Simulation summary

Formula; Method; Vertical position of Rh above the clean surface's outermost atoms [Å]; Δr(Rh) relative to the lattice site [Å]; Distance between Rh and the closest Ni atom [Å]; Atoms-in-molecules (AIM) charge of rhodium [e]; Change in the slab's total magnetization [Bohr magnetons]; Greatest distance moved by a host atom [Å]
ferromagnetic Ni(100) with one Ni atom at a depth of 1.7 Å replaced by Rh; rev-vdW-DF2; -1.63; 0.06; 2.47; -0.23; 0.2; 0.09